Simulation summary

r2SCAN gives substitutional gallium on the zinc site (GaZn) (site 1 of 2) in Ag6Zn6Sn (C2/m, monoclinic) (1-in-12 replacement) a DOS within ~0.4 eV of EF of 0.237 states/eV per atom.
r2SCAN predicts that the (11-20) surface of CdZn2Se3 (P3m1) (8.2 Å film) has an E_vac − E_CBM of 3.87 eV.
MACE-MPA-0 (machine-learned potential) predicts that the (11-20) surface of BaCeN2 (P63/mmc) (5.5 Å film) has a surface energy γ of 0.66 J/m².
SCAN+rVV10 gives Mg6ZnHgSe6Te2 (Cm, monoclinic) a mean atomic volume of 27.3 Å^3/atom.
HSE06 gives the (100) face of YMoN3 (Ama2, orthorhombic) (5.6 Å thick film) a surface energy γ of 1.39 J/m².
rSCAN predicts that substitutional antimony on the lead site (SbPb) (site 2 of 7) in Pb7SnSe3Te5 (P1, triclinic) (1-in-14 replacement) (remark: doubtful: it includes the strain energy of another functional's geometry) has an energy of substitution of 1.68 eV.
PET-OMat-S (machine-learned potential) gives B4P3As (I-42m, tetragonal) a mean atomic volume of 12.3 Å^3/atom.
HSE06 gives Zr3C2Sn MAX phase a DOS within ~0.4 eV of EF of 0.222 states/eV per atom.